{"compound": "Pb2ZrTiO6", "space_group": "Pmm2", "method": "GGA-PBE", "remark": "doubtful", "hole mass (harmonic mean over directions) [m_e]": 0.545}
{"compound": "Sn3S5Se", "space_group": "P3m1", "system": "biaxially strained by -1.5% in the (0001) plane", "method": "PBE+D3(BJ)", "hole mass (harmonic mean over directions) [m_e]": 0.490, "energy relative to the unstrained cell [meV/atom]": 4.837, "mean in-plane stress, positive in tension [GPa]": -2.262}
{"compound": "BiInSe2Te", "space_group": "R3m", "method": "PBE+D3(BJ)", "hole mass (harmonic mean over directions) [m_e]": 0.313}
{"compound": "BaSnN2C2S2Cl2", "space_group": "Pm", "method": "GGA-PBE", "remark": "doubtful", "hole mass (harmonic mean over directions) [m_e]": 0.961}
{"compound": "MgZr2O5", "space_group": "Cmcm", "system": "biaxially strained by +1.5% in the (001) plane", "method": "GLLB-SC", "remark": "doubtful", "hole mass (harmonic mean over directions) [m_e]": 1.277}
{"compound": "cubic CsO4Cl", "system": "uniaxial [110] strain of -0.5%", "method": "GGA-PBE", "remark": "doubtful", "hole mass (harmonic mean over directions) [m_e]": 4.226}
{"compound": "Ga2AlAs2P", "space_group": "I-4m2", "method": "PBEsol+D3(BJ)", "hole mass (harmonic mean over directions) [m_e]": 0.181}
{"compound": "GeTe", "system": "nanosheet, biaxially strained in plane by -1.5%", "method": "GGA-PBEsol", "hole mass (harmonic mean over directions) [m_e]": 0.043, "energy relative to the unstrained cell [meV/atom]": 4.423, "mean in-plane stress, positive in tension [N/m]": -1.118}
{"compound": "PbHgTe2", "space_group": "P3m1", "method": "LDA", "remark": "doubtful: the gap is so narrow that the bands may be inverted", "hole mass (harmonic mean over directions) [m_e]": 0.386}
{"compound": "Sn2BiTaO6", "space_group": "R-3", "method": "GGA-PBE", "hole mass (harmonic mean over directions) [m_e]": 0.564, "shear modulus (Hill average) [GPa]": 35.78, "Young's modulus (Hill average) [GPa]": 92.28, "elastic constant C11 [GPa]": 135.0, "elastic constant C12 [GPa]": 86.00}
{"compound": "In4Ga3AlN8", "space_group": "P3m1", "method": "r²SCAN", "hole mass (harmonic mean over directions) [m_e]": 0.347}
{"compound": "AlN", "space_group": "P63/mmc", "method": "LDA", "hole mass (harmonic mean over directions) [m_e]": 1.872}
{"compound": "As2Sb2SeTe5", "space_group": "Pm", "method": "GGA-PBE", "hole mass (harmonic mean over directions) [m_e]": 0.145}
{"compound": "SnSiO4", "space_group": "Pmn21", "method": "r²SCAN", "hole mass (harmonic mean over directions) [m_e]": 1.556}
{"compound": "Li4ZrTiSi2O10", "space_group": "P4mm", "system": "biaxially strained by +2.4% in the (001) plane", "method": "RPBE", "hole mass (harmonic mean over directions) [m_e]": 1.562}
{"compound": "TaVSe5", "space_group": "Pm", "system": "+2% biaxial strain in the (001) plane, other dimensions held", "method": "PBE+D3(BJ)", "remark": "doubtful: the gap is so narrow that the bands may be inverted", "hole mass (harmonic mean over directions) [m_e]": 1.466}